DFT results

| Crystal | Space group | Case | Theory | Result | experiment |
|---|---|---|---|---|---|
| monoclinic ordered Cd0.5Hg0.5ClBr | No. 11 | +1.6% uniaxial strain along [010], other dimensions held | vdW-DF2 | directional harmonic mean hole mass ⟨1/mh*⟩⁻¹ 1.221 m₀ | - |
| monoclinic BeHgZn2Te4 | No. 5 | - | GGA-PBEsol | directional harmonic mean hole mass ⟨1/mh*⟩⁻¹ 0.187 m₀ | - |
| 6H-silicon carbide | No. 186 | +0.5% uniaxial strain along [11-20] | GFN1-xTB (tight binding) | directional harmonic mean hole mass ⟨1/mh*⟩⁻¹ 0.891 m₀; strain energy 0.308 meV atom⁻¹; tension-positive uniaxial stress 1.749 GPa | unstrained SiC (6H, P63mc): hole mass = 1 m_e (single overall value) |
| monoclinic ordered Hf0.5Zr0.5GeO4 | No. 12 | +1.5% uniaxial strain along [010] | r²SCAN | directional harmonic mean hole mass ⟨1/mh*⟩⁻¹ 1.713 m₀ | - |